DFT results

compound & symmetry & system & functional & remark & result \\
\hline
4H-SiC & P63mc & F on C's site next to interstitial F, on the quasi-cubic site of C, net spin 0 μB at charge +2 and 1 μB at charge +1 & DFT-HSE06 & such energies were too low in their lab check & classical (Franck-Condon) emission energy for radiative electron capture at charge +2 0.68 eV; optical ionization energy (vertical) for electron detrapping from charge +1 1.02 eV; vertical photoluminescence energy for hole capture at charge +1 2.12 eV; vertical hole photoionization energy of the defect in charge state +2 2.46 eV \\
α-Al$_{2}$O$_{3}$ & - & Fe in an interstitial position (Fe$_{i}$), N↑ − N↓ equivalent to 2 μB at q = +4 and 1 μB at q = +3 & DFT-HSE06 & an unsure charge correction; such energies were too low in their lab check & classical (Franck-Condon) emission energy for radiative electron capture at charge +4 6.92 eV; vertical hole photoionization energy of the defect in charge state +4 1.19 eV \\
wurtzite AlN & P63mc & Mg on Al's site next to a vacancy of Al, net spin 2 μB at charge 0 and 3 μB at charge -1 & DD-r²SCAN & the spin is unsure; may be a broken-symmetry spin state; such values missed their lab check & classical (Franck-Condon) emission energy for radiative electron capture at charge 0 3.96 eV; optical ionization energy (vertical) for electron detrapping from charge -1 5.23 eV; vertical photoluminescence energy for hole capture at charge -1 1.42 eV; vertical hole photoionization energy of the defect in charge state 0 2.69 eV \\
hexagonal La2O3 & P-3m1 & Sb on La's site, net spin 0 μB at charge +2 and 1 μB at charge +1, in a metastable form at charge +1 & HISS & one charge is never the lowest (negative U); the host also self-traps holes; such values missed their lab check & vertical photoluminescence energy for hole capture at charge +1 1.24 eV; vertical hole photoionization energy of the defect in charge state +2 5.75 eV \\